Calculated properties

When RbLiBeTe₂ in Cmme (gap: HSE06, wavelength: 589, thickness: 500) is calculated with an independent-particle absorption spectrum (r2SCAN+rVV10, shifted to HSE06's gap), the calculated absorption onset relative to the band gap is 0.62 eV, the n at 589 nm is 2.39 and the optical anisotropy Δn (589 nm) is 0.082.
When the (10-10) surface of Cd5Se4S in P3m1 is calculated with r2SCAN+rVV10, the specific surface energy is 0.45 J m-2.
We ran r2SCAN+rVV10 on Sc2Ti2O7 in C2/m and found that its calculated density is 3.46 g/cm³, its ΔE vs. competing phases is 25 meV/atom and its atomisation energy per atom is 7.07 eV atom⁻¹.
We ran G0W0@r2SCAN on Ag₅B₃ in I4/mcm and found that its G0W0 electron lifetime at 2 eV is 7.7 fs, its G0W0 electron inelastic mean free path at 2 eV is 3.5 nm, its G0W0 electron inelastic mean free path at 5 eV is 1.4 nm, its hot-hole lifetime at 2 eV (G0W0) is 9.1 fs and its hole λ_inel (2 eV, G₀W₀) is 3.9 nm.